PdNi (space group R-3m, #166); r²SCAN; interband part of Im ε(ω) at a photon energy of 0.5 eV 33; interband part of Im ε(ω) at a photon energy of 0.75 eV 51; interband part of Im ε(ω) at a photon energy of 1 eV 51; interband part of Im ε(ω) at a photon energy of 1.25 eV 40; interband part of Im ε(ω) at a photon energy of 1.5 eV 35; interband part of Im ε(ω) at a photon energy of 2 eV 21
Sc₆BiSe₅ (space group C2/m, #12); r²SCAN; interband part of Im ε(ω) at a photon energy of 3 eV 8.2; interband part of Im ε(ω) at a photon energy of 5 eV 8.0
Rh₃Ti₂Zr (space group P4/mmm, #123); r²SCAN; interband part of Im ε(ω) at a photon energy of 3 eV 19; interband part of Im ε(ω) at a photon energy of 5 eV 12
AlGaPt₆Ba₂ (space group R-3m, #166); r²SCAN; interband part of Im ε(ω) at a photon energy of 3 eV 13; interband part of Im ε(ω) at a photon energy of 5 eV 5.4
Al₃InAu₄La₂ (space group P-4m2, #115); r²SCAN; interband part of Im ε(ω) at a photon energy of 0.5 eV 63; interband part of Im ε(ω) at a photon energy of 0.75 eV 34; interband part of Im ε(ω) at a photon energy of 1 eV 25; interband part of Im ε(ω) at a photon energy of 1.25 eV 23; interband part of Im ε(ω) at a photon energy of 1.5 eV 16; interband part of Im ε(ω) at a photon energy of 2 eV 16
Y4GeTe4 (space group C2/m); r2SCAN+rVV10; interband part of Im ε(ω) at a photon energy of 3 eV 8.5; interband part of Im ε(ω) at a photon energy of 5 eV 9.6
Zn₃Ca₂Sr (space group P4/mmm, #123); r²SCAN; interband part of Im ε(ω) at a photon energy of 0.5 eV 64; interband part of Im ε(ω) at a photon energy of 0.75 eV 24; interband part of Im ε(ω) at a photon energy of 1 eV 12; interband part of Im ε(ω) at a photon energy of 1.25 eV 7.2; interband part of Im ε(ω) at a photon energy of 1.5 eV 5.8; interband part of Im ε(ω) at a photon energy of 2 eV 11
In₂Ni₄Y₂Ca (space group C2/m, #12); r²SCAN; interband part of Im ε(ω) at a photon energy of 3 eV 10; interband part of Im ε(ω) at a photon energy of 5 eV 4.9
BiZn₅ (space group P6/mmm, #191); r²SCAN; interband part of Im ε(ω) at a photon energy of 3 eV 9.4; interband part of Im ε(ω) at a photon energy of 5 eV 2.0
V6PdSn (space group Pm-3); r²SCAN; interband part of Im ε(ω) at a photon energy of 0.5 eV 76; interband part of Im ε(ω) at a photon energy of 0.75 eV 61; interband part of Im ε(ω) at a photon energy of 1 eV 48; interband part of Im ε(ω) at a photon energy of 1.25 eV 46; interband part of Im ε(ω) at a photon energy of 1.5 eV 42; interband part of Im ε(ω) at a photon energy of 2 eV 29
Mo₆Ti (space group R-3m, #166); r²SCAN; interband part of Im ε(ω) at a photon energy of 3 eV 22; interband part of Im ε(ω) at a photon energy of 5 eV 18
GaRuCu₂ (space group P4/mmm, #123); r²SCAN; interband part of Im ε(ω) at a photon energy of 0.5 eV 17; interband part of Im ε(ω) at a photon energy of 0.75 eV 26; interband part of Im ε(ω) at a photon energy of 1 eV 27; interband part of Im ε(ω) at a photon energy of 1.25 eV 24; interband part of Im ε(ω) at a photon energy of 1.5 eV 24; interband part of Im ε(ω) at a photon energy of 2 eV 24
ZnPd₅Ta (space group P4/mmm, #123); r²SCAN; interband part of Im ε(ω) at a photon energy of 0.5 eV 8.3; interband part of Im ε(ω) at a photon energy of 0.75 eV 7.6; interband part of Im ε(ω) at a photon energy of 1 eV 7.6; interband part of Im ε(ω) at a photon energy of 1.25 eV 14; interband part of Im ε(ω) at a photon energy of 1.5 eV 18; interband part of Im ε(ω) at a photon energy of 2 eV 36
In (space group P4132); r²SCAN; interband part of Im ε(ω) at a photon energy of 3 eV 4.6; interband part of Im ε(ω) at a photon energy of 5 eV 1.0
Al₈Ni₄Mg (space group I4/mmm, #139); r²SCAN; interband part of Im ε(ω) at a photon energy of 0.5 eV 82; interband part of Im ε(ω) at a photon energy of 0.75 eV 62; interband part of Im ε(ω) at a photon energy of 1 eV 49; interband part of Im ε(ω) at a photon energy of 1.25 eV 29; interband part of Im ε(ω) at a photon energy of 1.5 eV 28; interband part of Im ε(ω) at a photon energy of 2 eV 17
GaAu₂Ca (space group P6₃/mmc, #194); r²SCAN; interband part of Im ε(ω) at a photon energy of 0.5 eV 53; interband part of Im ε(ω) at a photon energy of 0.75 eV 68; interband part of Im ε(ω) at a photon energy of 1 eV 47; interband part of Im ε(ω) at a photon energy of 1.25 eV 23; interband part of Im ε(ω) at a photon energy of 1.5 eV 14; interband part of Im ε(ω) at a photon energy of 2 eV 6.4
ZnPd₂Mg₂ (space group Immm, #71); r²SCAN; interband part of Im ε(ω) at a photon energy of 0.5 eV 65; interband part of Im ε(ω) at a photon energy of 0.75 eV 24; interband part of Im ε(ω) at a photon energy of 1 eV 12; interband part of Im ε(ω) at a photon energy of 1.25 eV 9.7; interband part of Im ε(ω) at a photon energy of 1.5 eV 9.2; interband part of Im ε(ω) at a photon energy of 2 eV 8.7
CuMgLaGe₂ (space group I-4m2, #119); r²SCAN; interband part of Im ε(ω) at a photon energy of 3 eV 15; interband part of Im ε(ω) at a photon energy of 5 eV 8.8
InZr (space group P4/mmm, #123); r²SCAN; interband part of Im ε(ω) at a photon energy of 3 eV 16; interband part of Im ε(ω) at a photon energy of 5 eV 13
CuHfSiP (space group P4/nmm, #129); r²SCAN; interband part of Im ε(ω) at a photon energy of 3 eV 15; interband part of Im ε(ω) at a photon energy of 5 eV 15
Zr₂CaH₇ (space group I4mm, #107); r²SCAN; interband part of Im ε(ω) at a photon energy of 3 eV 7.5; interband part of Im ε(ω) at a photon energy of 5 eV 4.9
Ga₄CuPt₃Y₂ (space group P-4m2, #115); r²SCAN; interband part of Im ε(ω) at a photon energy of 3 eV 7.7; interband part of Im ε(ω) at a photon energy of 5 eV 7.7
Nb₃CaSe₆ (space group P6₃/mcm, #193); r²SCAN; interband part of Im ε(ω) at a photon energy of 3 eV 9.0; interband part of Im ε(ω) at a photon energy of 5 eV 11
Au₃Cu₂Pd₂ (space group C2/m, #12); r²SCAN; interband part of Im ε(ω) at a photon energy of 0.5 eV 74; interband part of Im ε(ω) at a photon energy of 0.75 eV 32; interband part of Im ε(ω) at a photon energy of 1 eV 21; interband part of Im ε(ω) at a photon energy of 1.25 eV 21; interband part of Im ε(ω) at a photon energy of 1.5 eV 19; interband part of Im ε(ω) at a photon energy of 2 eV 14